With r2SCAN+rVV10, we obtain for Al₃CuP₂Se₂ in P4̄m2, no. 115 a density of 3.62 g/cm³, an energy above competing phases of 6 meV/atom and a cohesive energy of 4.21 eV/atom.

With r2SCAN+rVV10, we obtain for spinel Ga₂ZnO₄ a density of 6.20 g/cm³, an energy above competing phases of -62 meV/atom and a cohesive energy of 4.77 eV/atom. As measured, it has a density of 6.15 g/cm³.

With r2SCAN, we obtain for fcc Y in Fm-3m (no spin) a density of 4.45 g/cm³, a cohesive energy of 4.03 eV/atom and a states at Fermi level of 1.645 per eV per atom. In experiments on Y (P63/mmc), the cohesive energy is 423 kJ/mol (enthalpy of atomization). In experiments on Y (α, hcp, P63/mmc), the density is 4.469 g/cm³.

Calculations on intermetallic CaPd in Pm3̄m, no. 221 with BEEF-vdW yield a density of 5.34 g/cm³ and a states at Fermi level of 0.39 per eV per atom.

With r2SCAN, we obtain for rocksaline MoMgN₂ a density of 6.38 g/cm³, an energy above competing phases of -217 meV/atom and a cohesive energy of 5.30 eV/atom.

With r2SCAN+D4, we obtain for ScSb24As7S48 in Cm a density of 4.31 g/cm³ and an energy above competing phases of 21 meV/atom.

With r2SCAN, we obtain for La₄SrON₄ in I4/m, no. 87 a density of 6.43 g/cm³, an energy above competing phases of 21 meV/atom and a cohesive energy of 5.75 eV/atom.

Calculations on Rb₂Zn₅As₄ (rubidium zinc arsenide) in Cmcm, no. 63 with r2SCAN+rVV10 yield a density of 5.55 g/cm³, an energy above competing phases of -7 meV/atom and a cohesive energy of 2.47 eV/atom.